DFT results

With LDA, we obtain for Pb<sub>3</sub>MoO<sub>6</sub> [R-3] (remark: doubtful: it includes the strain energy of another functional's geometry) an E<sub>form</sub> of -1.79 eV atom⁻¹.